Computed values

[r2SCAN] ScTa2(P2O7)3 [P21/c]: DOS(EF) (with SOC) = 0.14 per eV per atom, cohesive energy with SOC = 5.96 eV atom⁻¹
[HSE06] triclinic AgMnI3O9 [P-1, triclinic]: calculated band-gap energy = 3.38 eV
[r2SCAN shifted to the HSE06 gap] cubic Rb3TeO4F [P-43m, cubic]: n∞ = 1.56, ε∞ = 2.42, n(589 nm) = 1.57, Abbe number (νd) = 44, photon energy at which the direct absorption coefficient reaches 1 μm⁻¹ = 5.15 eV, calculated E_onset − Eg = 0.05 eV
[r2SCAN] hexagonal ZnTi4SiN2 [P-6m2, hexagonal]: 3d-projected local density of states at the Fermi level per eV per titanium atom = 0.86, 3d-projected local density of states at the Fermi level per eV per zinc atom = 0.030, 3p-projected local density of states at the Fermi level per eV per silicon atom = 0.27, 2p-projected local density of states at the Fermi level per eV per nitrogen atom = 0.066